Simulation summary

At the PBE0-D3(BJ)/SMD//B3LYP-D4 with 12 explicit outer waters level, ligand exchange between [SiF₄(OH)(H₂O)]⁻ and HF yielding [SiF₅(H₂O)]⁻ and H₂O in aqueous solution (remark: not checked against measurements, and ωB97M-V/SMD's mean absolute error on binding constants is 1.8 log units) shows a logarithmic equilibrium constant log K at 25 °C of 5.8.